DFT results

Pm-3m RuAl(100) grown on Fm-3m TbAs(100)
functional: r2SCAN+rVV10
work of separation: 4.19 J m-2
closest atomic contact across the interface: 2.54 Å
contact potential difference (CPD): 0.638 eV

P6_3/mmc Cd(10-10) grown on F-43m LiZnN(110)
functional: r2SCAN+rVV10
remark: this method failed a lab check: work of separation
work of separation: 1.08 J m-2

Sb(0001) bonded to SnO2(101)
functional: r2SCAN+rVV10
remark: this method failed a lab check: a work of adhesion's change between two substrates
work of separation: 0.640 J m-2
min(W_sep, 2γ_metal): 0.601 J m-2
θc: 0 degrees

I4_1/a SrMoO4(001) grown on P4/nmm WO3(001)
functional: r2SCAN+rVV10
work of separation: 0.651 J m-2
closest atomic contact across the interface: 2.23 Å
interface dipole Δ: -0.528 eV

Fm-3m AcH2(110) on F-43m GaAs(110)
functional: r2SCAN+rVV10
remark: this method failed a lab check: work of separation
work of separation: 1.75 J m-2

P-3m1 SrZn2P2(10-11) grown on P4_2/mnm MnF2(100)
functional: r2SCAN+rVV10
work of separation: 0.629 J m-2
closest atomic contact across the interface: 2.16 Å
interface dipole Δ: -0.901 eV

P4_2/ncm AuI(001) grown on R-3m GeSb2Te4(0001)
functional: r2SCAN+rVV10
work of separation: 0.211 J m-2
closest atomic contact across the interface: 3.76 Å
interface dipole Δ: -0.0718 eV

F-43m BeTe(110) grown on P4mm PbTiO3(100)
functional: r2SCAN+rVV10
work of separation: 0.686 J m-2
closest atomic contact across the interface: 1.55 Å
interface dipole Δ: 0.878 eV

F-43m ScNiBi(110) grown on P2_1/c SrBiO3(10-1)
functional: r2SCAN+rVV10
work of separation: 3.13 J m-2
closest atomic contact across the interface: 1.85 Å
interface dipole Δ: -0.198 eV

Fdd2 Sr3P4(110) grown on Fd-3m Ge(100)
functional: r2SCAN+rVV10
work of separation: 1.13 J m-2
closest atomic contact across the interface: 2.30 Å
interface dipole Δ: -1.49 eV

P4/nmm PaAs2(001) grown on Fm-3m Ac(100)
functional: r2SCAN+rVV10
work of separation: 1.69 J m-2
closest atomic contact across the interface: 3.27 Å
contact potential difference (CPD): 1.93 eV

Cd(0001) bonded to Ti2N(101)
functional: r2SCAN+rVV10
work of separation: 2.15 J m-2
min(W_sep, 2γ_metal): 0.919 J m-2
θc: 0 degrees
interfacial separation: 1.95 Å

Pnma YCuS2(100) grown on I4/mcm BaTe2(101)
functional: r2SCAN+rVV10
work of separation: 0.726 J m-2
closest atomic contact across the interface: 2.99 Å
interface dipole Δ: 1.01 eV

I-43d Bi4Ge3O12(100) on C2/c BiVO4(010)
functional: r2SCAN+rVV10
work of separation: 0.814 J m-2
closest atomic contact across the interface: 1.78 Å
interface dipole Δ: -0.355 eV

Pnma PdGe(111) grown on Cmcm SrSn(010)
functional: r2SCAN+rVV10
work of separation: 1.52 J m-2
closest atomic contact across the interface: 2.64 Å
contact potential difference (CPD): 2.43 eV

Pm-3n V3Sn(100) on P63/mmc Mg(0001)
functional: r2SCAN+rVV10
work of separation: 1.76 J m-2
closest atomic contact across the interface: 2.74 Å
contact potential difference (CPD): 0.508 eV

Fm-3m Ag(100) grown on Pm-3m BaSnO3(100)
functional: r2SCAN+rVV10
remark: this method failed a lab check: work of separation
work of separation: 1.37 J m-2

R-3m Bi2Se3(0001) on P-3m1 HfSe2(0001)
functional: r2SCAN+rVV10
work of separation: 0.231 J m-2
closest atomic contact across the interface: 3.51 Å
interface dipole Δ: 0.00625 eV

C2/c Y2SiO5(20-1) grown on P-4m2 CdZnTe2(100) [zincblende (110)]
functional: r2SCAN+rVV10
work of separation: 0.574 J m-2
closest atomic contact across the interface: 1.90 Å
interface dipole Δ: -0.849 eV

Pmmn Cu3Sn(001) on P-3m1 TiTe2(0001)
functional: r2SCAN+rVV10
work of separation: 0.502 J m-2
closest atomic contact across the interface: 2.76 Å
contact potential difference (CPD): -0.354 eV

Fm-3m VN(100) grown on P4/mmm BaNb7O9(001)
functional: r2SCAN+rVV10
work of separation: 2.26 J m-2
closest atomic contact across the interface: 2.16 Å
contact potential difference (CPD): 0.676 eV

P-3m1 MgI2(0001) grown on I4_1/a BaMoO4(112)
functional: r2SCAN+rVV10
work of separation: 0.273 J m-2
closest atomic contact across the interface: 3.11 Å
interface dipole Δ: -0.253 eV

Fm-3m CoSi2(111) grown on P-3m1 TiS2(0001)
functional: r2SCAN+rVV10
remark: this method failed a lab check: work of separation
work of separation: 0.988 J m-2

I4/mmm Cs2HgO2(101) grown on C2/c BiVO4(110)
functional: r2SCAN+rVV10
work of separation: 0.468 J m-2
closest atomic contact across the interface: 2.15 Å
interface dipole Δ: -1.77 eV